Within r²SCAN-L, a neutral missing chromium atom in Cr2Ru (space group Fd-3m) (supercell of 24 atoms) is found to have an electronic density of states near the Fermi level (within about 0.4 eV) of 1.000 states/eV per atom.
Within r2SCAN, Zr5Te2S2 (space group C2/m) is found to have an electronic density of states near the Fermi level (within about 0.4 eV) of 0.599 states/eV per atom and a ΔE_mix vs. I4/m Zr5Te4 and I4/m Zr5S4 of -10.61 meV atom⁻¹.
P substituting for As (site 1 of 2) in Sc8GeAs5 (space group I-4) (1 in 10) was studied in PBEsol, where its electronic density of states near the Fermi level (within about 0.4 eV) equals 0.837 states/eV per atom.
Within r2SCAN, aluminum-site copper (site 1 of 2) in D022 titanium trialuminide (1/27 substitution) is found to have an electronic density of states near the Fermi level (within about 0.4 eV) of 0.494 states/eV per atom.
A neutral Ir vacancy (site 1 of 2) in LiIr2AgO6 (space group R3) (40-atom cell) was studied in LDA, where its electronic density of states near the Fermi level (within about 0.4 eV) equals 0.604 states/eV per atom.
Within rVV10, tantalum-site iron (site 2 of 2) in 4Hb-tantalum diselenide (1/12 substitution) is found to have an electronic density of states near the Fermi level (within about 0.4 eV) of 0.458 states/eV per atom.
Within r²SCAN-L, Pb substituting for Al (site 2 of 3) in Ti2CuAl3 (space group P3m1) (16.7% Pb) is found to have an electronic density of states near the Fermi level (within about 0.4 eV) of 0.776 states/eV per atom.
Y3Pt2Ni (space group P4/mmm) was studied in r²SCAN+rVV10, where its electronic density of states near the Fermi level (within about 0.4 eV) equals 0.545 states/eV per atom.